Simulation summary

formula, symmetry, system, functional, remark, result
a-Ga-Zn-O (cation ratio Ga:Zn = 2:1), -, "O atom (bonded to 2 Ga at 1.80 to 1.81 Å), defect-free, quenched sample 3", DFT-r2SCAN, such values missed their lab check; a learned potential made the glass, ¹⁷O NMR quadrupolar coupling parameter C_Q -6.52 MHz; asymmetry parameter η of the electric field gradient tensor 0.43
antipolar orthorhombic (Pbca) HfO2 with N on 3.12% of the anion sites and H on 3.12% of the anion sites, -, "stress-free, Hf32O60N2H2 cell", r2SCAN+rVV10, not checked against measurements, E − E_Pca2_1 -19.4 meV per formula unit
cubic copper, Fm-3m, "self-supporting film (orientation (100), thickness 1.07 nm), 6 atomic layers, with 7.8 Cl atoms/nm² adsorbed in an ordered layer on the top face", DFT-r2SCAN, not checked against measurements, [E(slab + n Cl) − E(slab) − (n/2) E(Cl2)]/n without ZPE -2.23 eV
isolated Rh atom dissolved in a-SiOₓ of composition x = 1.75, -, "charge -1, Fermi level at mid-gap, mean over cells' lowest sites", DFT-r2SCAN, not checked against measurements; the glass is a bond-switching model, E_sol (ref. bulk Rh) 2.66 eV; insertion energy relative to an isolated Rh atom -2.75 eV
reaction Hf(CH3O)(MeCp)2(NH)* → Hf(MeCp)2(NH)* + CH3O* on Hf/N-terminated HfN(100), -, -, harmonic transition-state theory on rev-vdW-DF2, "this method missed its lab check on barriers; the barrier may be too low, as DFT didn't follow the whole path", log10 of the forward rate constant in s⁻¹ at 200 °C -1.0; log10 of the forward rate constant in s⁻¹ at 300 °C 1.4; log10 of the forward rate constant in s⁻¹ at 400 °C 3.1
a-SiO2 at a surface coverage of 4.1 OH/nm², -, "reaction O-H* + O-B(OEt)2* → (O)2B(OEt)* + EtOH (later ligand exchange; following O-H* + B(OEt)3 → O-B(OEt)2* + EtOH; the grafted B is bonded to one O of the surface), 1.45 nm² cell", HSE06-D3(BJ)//r2SCAN+rVV10 with a ωB97M-V cluster correction, not checked against measurements; one patch of a glass that a learned potential made, "reaction energy to the separated products 1.00 eV; E_adsorbed products − E_reactants, before desorption 0.64 eV; ΔE for desorption of the volatile product 0.36 eV"
"fluorinated monoclinic HfO2(001), with 7.6 bridging F per nm²", -, "O atom (bonded to H and C, and to Hf of the surface; donating an H bond to O) of intact adsorbed EtOH, coverage 0.95 per nm²", r2SCAN ΔSCF on r2SCAN+rVV10 geometries, "not checked against measurements; one of several forms of this termination; the surface is metastable, as it has a lower form", ΔEB O 1s relative to gas-phase EtOH O bonded to H and C 0.36 eV; initial-state part of the O 1s shift (relative to O bonded to H and C in gaseous EtOH) 2.26 eV; final-state (screening) part of the O 1s shift (relative to O bonded to H and C in gaseous EtOH) -1.90 eV
a-In–Ga–Zn–O with cation ratio In:Ga:Zn = 1:4:1, -, "In atom (bonded to 5 O at 2.01 to 2.46 Å), defect-free, quenched sample 5", DFT-r2SCAN, "such values missed their lab check, which had only other elements; a learned potential made the glass", ¹¹⁵In quadrupolar coupling constant C_Q 390 MHz; asymmetry parameter η of the electric field gradient tensor 0.39
SiO2/Si0.25Ge0.75(001) stack (unstrained substrate), -, Ge atom (bonded to 2 Si at 2.45 to 2.46 Å and 1 Ge at 2.54 Å; 0.0 Å from the defect's centre; 0.7 Å into the Si0.25Ge0.75 from the interface) at a Ge dangling bond (backed by two Si and one Ge) (charge -1; 0.7 Å into the Si0.25Ge0.75 from the interface) in a stack, DFT-HSE06, one small model of the interface; the alloy is an ordered stand-in, ground-state IAO charge of Ge -0.31 e
metathesis reaction CrO2Cl2 + SiH(CH3)3 → CrH(O)2Cl + SiCl(CH3)3 in the gas phase, -, -, PBE0-D3(BJ)//ωB97X-D3(BJ), "not checked against measurements; a species has a lower, rearranged form", molar reaction enthalpy ΔrH at T = 298 K -23.7 kJ mol⁻¹
4H-SiC, P63mc, "Ga on C's site, 4H polytype, hexagonal (h) C site, neutral, 1 unpaired electron, 1e20 defects/cm³, averaged over directions", r2SCAN + T-matrix and Boltzmann transport, "this method missed its lab check; leaves out scattering by the defect's spin or reorientation; rough, as its electronic state depends on the k-points", "thermal conductivity (lattice part, 200 K) 198 W m-1 K-1; thermal conductivity (lattice part, 400 K) 101 W m-1 K-1; thermal conductivity (lattice part, 600 K) 72.5 W m-1 K-1"
Ru, P63/mmc, "cleavage through a sheet of Mo on Ru sites in the (0001) plane, 3.95 Mo per nm² or 1 per 4 primitive cells of the plane, neutral cell, cut between atomic planes 2.13 Å apart", DFT-r2SCAN, this method missed its lab check, segregation energy per Mo atom from the bulk to the relaxed fracture surface (negative for an embrittler) 0.04 eV; relative change in relaxed cleavage energy compared with the pristine crystal 0.5 %
a-In-Zn-O (cation ratio In:Zn = 1:2), -, "O atom (neighbours In at 2.05 Å (which has 4 O), In at 2.20 Å (6 O), In at 2.45 Å (6 O), In at 2.49 Å (6 O); 2.19 Å from the defect) at an O vacancy (charge +2; the missing O was bonded to 2 In and 2 Zn; nearest metals In at 2.2 Å, Zn at 2.2 Å, In at 2.3 Å, Zn at 2.8 Å and Zn at 3.4 Å), 1 eV broadening, energy scale calibrated to ZnO's measured peak", r2SCAN with half a core hole, not checked against measurements; a learned potential made the glass, "σ_peak (O K-edge absorption, 1st of 2 peaks) 1.21 Mb; O K-edge absorption cross section at the 2nd of 2 peaks 0.86 Mb"
adsorbate-free β-Si3N4(0001), -, "F atom (bonded to Si of the surface; one of 2 alike) of reacted XeF2 (split into Xe (on Si) and 2 × F (on Si)), coverage 0.67 per nm²", HSE06 ΔSCF on r2SCAN+rVV10 geometries, "its lab check passed, but had no case like this; the surface is metastable, as it has a lower form; other products may be lower", "EB(F 1s) (adsorbate-free surface E_vac = 0, calibrated to one experimental line) 691.86 eV"
"vacancy-compensated Nd-doped Pca2₁ HfO2, Nd on 6.25% of cation sites and vacancies on 1.56% of O sites", -, "(001) film at 0% biaxial strain, one quasi-random Hf30Nd2O63 cell", r2SCAN+rVV10, -, average volume per cation 33.68 Å3; ⟨δ_polar⟩ of the anions from fluorite sites 0.276 angstrom; mean in-plane stress (tensile positive) 0.0 GPa
Ti–O bond cleavage in the titanium silicate cluster model TiF3–OSi(OH)3 by HF with H3O⁺ in aqueous solution, -, "3 further explicit waters, etchant at 1 mol/L, its parts already together, a path on which the metal first binds the new group", ωB97M-V/C-PCM//B3LYP-D4, "this method missed its lab check; the metal has fewer neighbors than in many solids, so may react far more easily than its film; the metal may hold too few waters; ωB97M-V's barriers on metals are below measured ones; forms with a further bridge, which can be much lower, were left out", ΔG‡ at 25 °C (maximum rise in G from the reactants or any prior minimum) 38.5 kJ mol⁻¹; log10 of the pseudo-first-order Eyring rate constant per bond in s⁻¹ at 25 °C and 1 mol/L preassociated etchant 6.0
clean (100)-oriented TiN surface, -, "surface Ti atom (bonded to 5 N, and to C of the adsorbate; 0.1 Å below the adsorbate-free surface's top heavy atom) beside intact adsorbed CH2, coverage 0.86 per nm²", r2SCAN ΔSCF on r2SCAN+rVV10 geometries, "its lab check passed, but had no case like this", Ti 2p3/2 binding energy shift relative to the substrate peak 0.18 eV; initial-state contribution to the substrate-referenced titanium 2p3/2 binding-energy shift 0.11 eV; final-state contribution to the Ti 2p3/2 core-level shift relative to the substrate peak 0.07 eV
"O-covered Mo(110) (0.50 ML, threefold sites, 2×1)", -, "C atom (bonded to H, 2 C and Hf; one of 10 alike) of intact adsorbed HfCp2Cl2, coverage 0.89 per nm²", PBEsol ΔSCF on r2SCAN+rVV10 geometries, "its lab check passed, but had no case like this; the hole is probably overscreened in this small cell", BE(C 1s) relative to the Fermi edge with single-line experimental calibration 285.22 eV
"H_i defect in amorphous In-W-Zn oxide, cation ratio In:W:Zn = 3:1:2", -, mean over 3 sites with 2 In around the hydroxyl's O, DFT-HSE06, a learned potential made the glass; not checked against measurements, "lowest single-step proton hopping barrier between O atoms, charge state +1 0.43 eV"
ferroelectric lithium metatantalate, R3c, Pt_Li, DFT-HSE06, "spin-orbit coupling matters here, and is left out; less sure for a partly filled d or f shell; a charge may not be stable; an unsure finite-size correction; the carriers may be the host's own; the host's gap is unsure", (5+/6+) defect level above the top of the valence band 0.20 eV; (5+/6+) defect level below the bottom of the conduction band 5.23 eV
"monoclinic HfO2 (P21/c) alloyed with Sr and W at 6.25% and 6.25% of the metal sites, respectively", -, "stress-free, one quasi-random Hf28Sr2W2O64 cell", DFT (LDA), not checked against measurements, E − E_Pca2_1 -29.5 meV per formula unit
the reaction Al(N(CH3)2)F2* → Al(N(CH3)2)F* + F* on Al-terminated D023-ZrAl3(110), -, -, optB88-vdW//rev-vdW-DF2, the same calculation in rev-vdW-DF2 missed its lab check, "barrier height from the adsorbed reactant to the transition state 0.49 eV; Ea,app (from the gas-phase reactant) -2.20 eV"
"Al2O3(0001) (α phase, hydroxylated, terminal OH: 5.1 nm⁻², bridging OH: 5.1 nm⁻²)", -, "surface O atom (bonded to 2 H and Al; donating an H bond to O; 0.1 Å below the adsorbate-free surface's top heavy atom) beside intact adsorbed aniline, coverage 0.73 per nm²", PBEsol ΔSCF on r2SCAN+rVV10 geometries, "at best metastable, as a reacted form is lower; a bond of the surface opens", "EB(O 1s) (adsorbate-free surface E_vac = 0, calibrated to one experimental line) 539.20 eV; O 1s binding energy shift relative to the substrate peak 2.69 eV"
a-In-Ga-O (cation ratio In:Ga = 3:1), -, "In atom (with a share of the trapped electrons; neighbours O at 2.15, 2.15, 2.20, 2.28 and 2.33 Å; nearest metal In at 2.96 Å; 3.13 Å from the defect) at interstitial H (charge -1; as a hydroxyl; nearest metals Ga at 2.4 Å, In at 2.6 Å, In at 2.7 Å, In at 2.8 Å and In at 2.9 Å)", LAK on r2SCAN geometries, "such values missed their lab check, which had only other elements; a learned potential made the glass; metals trap two of the electrons, and in HSE06 such forms are almost never as stable as charge +1; includes a lasting rearrangement of the glass", ¹¹⁵In quadrupolar coupling constant C_Q -131 MHz; asymmetry parameter η of the electric field gradient tensor 0.14